Simulation summary

formula; system; theory; remark; result
Ru at the Σ5 symmetric tilt grain boundary on the (210) plane with [001] tilt axis in fcc Rh; solute coverage of one atom per 0.81 nm²; r2SCAN; "only its sign was checked against measurements; the host has moments that may be an artifact"; "change in ideal work of separation per segregant atom, Rice-Wang thermodynamic model, segregant at its most favourable site on either fracture surface (negative if embrittling) 0.02 eV; change in ideal work of separation per area, solute in its most stable free-surface site on either side 0.00 J/m2"
Si at the Σ17 (530)[001] symmetric tilt grain boundary in bcc Mo; one solute atom per 0.87 nm²; r2SCAN; only its sign was checked against measurements; "Rice-Wang change in work of separation per solute atom, solute left in its as-cleaved position (negative if embrittling) -0.90 eV; ΔW_sep per unit area, no solute redistribution after cleavage -0.17 J/m2"
Bi at the Σ5 symmetric tilt grain boundary on the (310) plane with [001] tilt axis in fcc Cu; solute coverage of one atom per 0.81 nm²; r2SCAN; only its sign was checked against measurements; "Rice-Wang change in work of separation per solute atom, solute left in its as-cleaved position (negative if embrittling) -1.28 eV; ΔW_sep per unit area, no solute redistribution after cleavage -0.25 J/m2"
O at the coincidence interface of Cu(111) with Ru(0001); one solute atom per 0.72 nm², matched at 13:12 surface cells, rotated by 16.1°, Ru strained by -2.7% and -2.7%; r2SCAN; "this method missed its lab check; an idealized interface, with no sites tried inside the Ru; the conductor would break within itself first"; "Rice-Wang change in cleavage work per impurity atom (negative when embrittling), impurity left on the Cu side of the cleaved interface -1.06 eV; change in work of separation per unit area (solute on the Cu fracture surface) -0.24 J/m2"
Mo at the (213̄1) twin interface of hcp Ru; solute coverage of one atom per 0.93 nm²; PBEsol; only its sign in r2SCAN was checked against measurements; Rice-Wang change in work of separation per solute atom, solute left in its as-cleaved position (negative if embrittling) 0.13 eV
W substituting for Ru at the Σ3 (111)[1-10] symmetric tilt grain boundary in CsCl-type RuAl; one solute atom per 0.62 nm²; r2SCAN; "not checked against measurements; the fracture surfaces are metastable"; "Rice-Wang change in work of separation per solute atom, solute left in its as-cleaved position (negative if embrittling) 0.38 eV; ΔW_sep per unit area, no solute redistribution after cleavage 0.10 J/m2; free-surface segregation energy ΔE_seg^FS in RuAl, relative to the solute on a substitutional bulk site, with the solute where cleavage leaves it (negative = segregation favored) -0.42 eV"
Ti substituting for Al at the Σ5 (310)[001] symmetric tilt grain boundary in CsCl-type NiAl; one solute atom per 0.78 nm²; RPBE; not checked against measurements; change in ideal work of separation per segregant atom, Rice-Wang thermodynamic model, segregant at its most favourable site on either fracture surface (negative if embrittling) 0.08 eV
O at the Σ11 (113)[1-10] symmetric tilt grain boundary in fcc Ir; one solute atom per 0.86 nm²; PBEsol; only its sign in r2SCAN was checked against measurements; change in ideal work of separation per segregant atom, Rice-Wang thermodynamic model, segregant at its most favourable site on either fracture surface (negative if embrittling) -3.99 eV
S at the Mo(001)/TiN(001) coincidence interface; solute coverage 1 atom per 0.79 nm², 8:9 coincidence cell, 45° rotation, TiN strained -0.7% and -0.7%; RPBE; "the same calculation in r2SCAN missed its lab check; an idealized interface, with no sites tried inside the TiN"; Rice-Wang change in cleavage work per impurity atom (negative when embrittling), impurity left on the Mo side of the cleaved interface -2.77 eV
S substituting for Al at the coincidence interface of Al-terminated θ-CuAl2(001) with O-terminated α-quartz SiO2(0001); one solute atom per 1.08 nm², matched at 3:5 surface cells, rotated by 15°, SiO2 strained by 3.5% and -0.4%; RPBE; "the same calculation in r2SCAN missed its lab check; an idealized interface, with no sites tried inside the SiO2; the partner has distorted; the fracture surfaces are metastable; the conductor would break within itself first; the bare oxygen-rich face may have a lower form"; change in Griffith work of interfacial separation per solute atom (Rice-Wang, negative if embrittling), solute on the CuAl₂ fracture surface -0.39 eV